According to ωB97X-D3(BJ), the gas-phase ligand exchange Rh(acac)(cod) + SiH2Cl2 → RhH(cod) + SiHCl2OC(CH3)(CHC(CH3)(O)) (acac: acetylacetonate, cod: 1,5-cyclooctadiene) has a ΔS of reaction at 1 bar and 298 K of 21.3 J/(mol K) and a ZPE correction to ΔH_rxn of -2.0 kJ/mol. According to HSE06 on r2SCAN geometries, an O atom (bonded to 4 In; 2.67 Å from the defect) at an O vacancy holding one H (charge -1; as H on metal; the missing O was bonded to 3 In and 1 Zn; nearest metals In at 1.9 Å, In at 2.1 Å, In at 2.6 Å, Zn at 2.7 Å and In at 2.9 Å) in amorphous In-Zn-O with In:Zn = 2:1 (remark: such values missed their lab check; a learned potential made the glass; it may ionize in a larger cell; metals trap two of the electrons, and in HSE06 such forms are almost never as stable as charge +1) has a ¹⁷O quadrupole coupling constant (C_Q) of -1.51 MHz. According to DD-PBE0, vacant O site in amorphous In–Sn–Zn oxide (In:Sn:Zn = 1:1:1) (EF = E_CBM, μ = ½E(O2)) (remark: a learned potential made the glass; not checked against measurements) has a std. dev. of formation energy over sites, q = +2 of 0.81 eV. According to r2SCAN meta-GGA, a silicon dopant on an aluminum site (Si_{Al}) in InAlP2 (P-4m2, tetragonal) has a Bader charge of the Si atom in charge state +1 of 1.99 e. According to HISS, C on S's site in 2H-WS2 (P63/mmc) (net spin 0 μB at charge 0 and 1 μB at charge -1) (remark: such values missed their lab check) has a lattice relaxation energy in charge state 0, starting from the relaxed structure of charge state -1 of 0.11 eV, a Huang–Rhys factor in charge state 0, starting from the geometry of charge state -1 of 3.8, a ħω_eff, charge state q = 0, along the 0/-1 configuration coordinate of 30 meV, a lattice relaxation energy in charge state -1, starting from the relaxed structure of charge state 0 of 0.13 eV, a Huang–Rhys factor in charge state -1, starting from the geometry of charge state 0 of 4.0 and a ħω_eff, charge state q = -1, along the 0/-1 configuration coordinate of 34 meV. According to binary-encounter-Bethe (BEB) theory on G0W0 levels//ωB97X-D3(BJ), gaseous InCl(OtBu) (name: (tert-butoxo)chloroindium) (remark: not checked against measurements) has an ionization rate constant Kiz for Maxwellian electrons at Te = 2 eV of 5.3e-16 m³/s, an ionization rate constant Kiz for Maxwellian electrons at Te = 3 eV of 4.3e-15 m³/s, an ionization rate constant Kiz for Maxwellian electrons at Te = 5 eV of 2.8e-14 m³/s and an ionization rate constant Kiz for Maxwellian electrons at Te = 10 eV of 1.5e-13 m³/s. At the rev-vdW-DF2 level, an adatom of Zn on free-standing monolayer 2H-WSe2 (remark: not checked against measurements) shows a formation energy in the 0 charge state from hcp Zn of 0.95 eV. According to harmonic transition-state theory on RPBE//rev-vdW-DF2, MoI4(a) → MoI3(a) + I(a) on the Mo(110) surface with a preadsorbed boron density of 23.2 atoms/nm² (1.12 nm² surface supercell) (remark: the saddle is mainly another motion than the bond's breaking; may be too fast, as any rise to the separated fragments isn't counted) has a log₁₀ of the forward rate constant kf (s⁻¹) at 200 °C of 11.3, a log₁₀ of the forward rate constant kf (s⁻¹) at 300 °C of 11.4, a log₁₀ of the forward rate constant kf (s⁻¹) at 400 °C of 11.5 and a log10 of the reaction probability per incident gas molecule at 300 °C of 0.0. According to r2SCAN molecular dynamics, a knocked-on indium atom in InGaAs2 (CuAu-type ordered zincblende, As_4 first-neighbour shell, 144 atoms, T = 0 K, direction about 3° from [-1-1-1] and 67° to the closest bond, passing 2.1 Å from the As atom 4.3 Å ahead) has a maximum excursion d_max of the primary knock-on atom (PKA) following a recoil of 6.91 eV of 3.02 angstrom, a maximum excursion d_max of the primary knock-on atom (PKA) following a recoil of 8.29 eV of 3.62 angstrom and a maximum excursion d_max of the primary knock-on atom (PKA) following a recoil of 9.95 eV of 5.19 angstrom. At the r2SCAN meta-GGA level, Cl at an O vacancy near the interface of a HfO2/SiO2 stack on Si(001) (in amorphous SiO2, 0.1 Å from interface 1, where the upper (001) face of Si meets SiO2) (remark: one site in one model; one charge is only metastable; the passivant doesn't stay bonded at the defect; its depth differs with its charge; the same calculation in HSE06 missed its lab check) shows an ε(+1/-1) − E_VBM, Si of -0.86 eV. According to ωB97X-D3(BJ), the insertion reaction MoOCl4 + GeH2 → MoO(GeH2Cl)Cl3 in the gas phase has a ΔS of reaction at 1 bar and 298 K of -143.6 J/(mol K) and a ZPE correction to ΔH_rxn of 15.3 kJ/mol. According to DD-r2SCAN, a cadmium dopant on a tin site (Cd_{Sn}) in rutile stannic oxide (lowest-energy configuration for each charge state) (remark: not checked against measurements) has a lowest eigenvalue of the elastic dipole tensor in charge state -2, with the Fermi level at the VBM (positive for lattice expansion) of 11.6 eV, an intermediate principal value of the elastic dipole tensor (positive = expansive) for charge state -2, Fermi level at the VBM of 16.8 eV and a largest elastic dipole eigenvalue at charge -2, Fermi energy at the valence-band maximum (positive if the lattice expands) of 18.2 eV.